At the r²SCAN+rVV10 level, In₂CaS₄ (space group P3̄m1) shows an enthalpy of formation of -1.2 eV per atom.
According to r2SCAN meta-GGA, AlCs₂F₅ (space group P4/mmm) has an enthalpy of formation of -3.5 eV per atom.
At the DFT (PBE) level, rock-salt ScN (space group Fm3̄m) shows an enthalpy of formation of -1.9 eV per atom. In experiments on it, the formation enthalpy is -284.5 kJ/mol (single crystal, 298 K).
At the r2SCAN meta-GGA level, ThIn (space group P4/mmm) shows an enthalpy of formation of -0.3 eV per atom.
At the r2SCAN meta-GGA level, CaZnPb (space group P3m1) shows an enthalpy of formation of -0.4 eV per atom.
According to r2SCAN meta-GGA, V₂₀B₆C₃ (space group Amm2) has an enthalpy of formation of -0.5 eV per atom.
According to r2SCAN meta-GGA, CuMgScP₂ (space group P3m1) has an enthalpy of formation of -1.0 eV per atom.
According to r²SCAN+rVV10, La4Sb3O4 (space group Amm2) has an enthalpy of formation of -2.7 eV per atom.
According to r²SCAN+rVV10, Sc₃C₂Cl (space group C2/m) has an enthalpy of formation of -1.2 eV per atom.
At the r²SCAN+rVV10 level, CaBeZnAs2 (space group P3m1) shows an enthalpy of formation of -0.7 eV per atom.
At the HSE06 hybrid DFT level, β-MnO₂ shows an enthalpy of formation of -1.6 eV per atom. Experiment gives it a formation enthalpy of -124.2 kcal/mol (pyrolusite, 298 K).
At the r²SCAN+U level, Ni₂MgO₄ (space group Imma) shows an enthalpy of formation of -1.6 eV per atom.